Task: estimate the PW91 result for a 2D sheet of ordered W0.5Mo0.5O3 (+1.6% biaxial strain in its plane) (remark: doubtful).
Answer: electron affinity 8.74 eV

Task: estimate the HSEsol result for a 2D sheet of As2 Se1 Te2.
Answer: electron affinity 4.05 eV

Q: What does HSE06 give for a 2D sheet of Ga1 S1 Se1 Tl1 (remark: doubtful)?
A: The electron affinity is 4.59 eV.

Q: What does PBE give for a 2D sheet of bismuth telluride (+1.5% biaxial strain in its plane)?
A: The electron affinity is 4.70 eV.

Task: estimate the LDA result for a 2D sheet of molybdenum disulfide (-1.6% uniaxial strain in its plane, at right angles to a shortest lattice vector).
Answer: electron affinity 4.12 eV

Task: estimate the HSE06@PBE result for a sheet of SnBi2Te4.
Answer: electron affinity 4.10 eV

Task: estimate the PBE result for a 2D sheet of molybdenum ditelluride.
Answer: electron affinity 3.81 eV

Task: estimate the PBE result for a 2D sheet of Br1 Ga1 S1.
Answer: electron affinity 4.72 eV

Task: estimate the PBEsol result for a 2D sheet of ordered GeS1.5Se0.5 (remark: doubtful).
Answer: electron affinity 5.66 eV

Task: estimate the PBEsol result for a sheet of SnSSe (remark: doubtful).
Answer: electron affinity 5.09 eV

Q: What does HSE06@PBE give for a 2D sheet of GST124?
A: The electron affinity is 3.98 eV.

Q: What does MS2 give for a 2D sheet of Hf3 S5 Se1?
A: The electron affinity is 5.12 eV.